Simulation summary

* Li3NbS4 in I-42m: hybrid DFT (HSE06) E_f -1.27 eV atom⁻¹
* Sr3GeH2 in Cmcm: r2SCANh E_f -0.61 eV atom⁻¹